Calculated properties

We ran r²SCAN+rVV10 with HSE06 band edges on NaBr (100)/BaGeO3 (001) and found that its valence offset (film less substrate) is 0.553 eV and its conduction offset (film less substrate) is 0.385 eV. When Fm-3m Ar(111) on Pnma Ca3AsN(100) is calculated with r²SCAN+rVV10 with HSE06 band edges, the valence offset (film less substrate) is -9.19 eV and the conduction offset (film less substrate) is -0.410 eV. We ran r²SCAN+rVV10 on R-3c TeO3(01-12) on Pnna GeAsSe(001) and found that its work of separation is 1.04 J/m², its shortest distance across is 1.76 Å and its interface dipole is 3.17 eV. We ran r²SCAN on HfRe3CoIr3 in P-6m2 and found that its shear modulus is 117 GPa and its Young's modulus is 310 GPa. When F-43m ErNiSb(110) on P42/mnm SnO2(110) is calculated with r²SCAN+rVV10, the work of separation is 1.86 J/m², the shortest distance across is 2.12 Å and the interface dipole is -1.85 eV. When PtNdSi in I41md is calculated with r²SCAN, the energy of formation is -1.24 eV/atom. When SrF2 (111)/ThO2 (111) is calculated with r²SCAN+rVV10, the work of separation is 1.40 J/m², the shortest distance across is 2.51 Å and the interface dipole is -0.298 eV. We ran r²SCAN+rVV10 on RbLaS2 (0001)/BaO2 (110) and found that its work of separation is 0.267 J/m², its shortest distance across is 2.77 Å and its interface dipole is -0.177 eV. When Ga3Ti2Hf2Lu2N3 in Cmc21 is calculated with r²SCAN, the shear modulus is 90 GPa and the Young's modulus is 223 GPa. We ran r²SCAN on Ti3Ta5C4 in R3m and found that its volume is 13.6 Å³/atom. When the interface of Si with InP is measured, the valence band offset is 0.57 eV (in size, (110) face, amorphous Si overlayer, photoemission) and the conduction band offset is 0.41 eV (in size, (110) face, amorphous Si overlayer, photoemission). When InP (100)/Si (100) is calculated with r²SCAN+rVV10 with HSE06 band edges, the valence offset (film less substrate) is -0.417 eV and the conduction offset (film less substrate) is -0.151 eV. We ran r²SCAN+rVV10 on Fm-3m AcH2(110) on Immm CsS(101) (remark: this method failed a lab check: work of separation) and found that its work of separation is 1.92 J/m².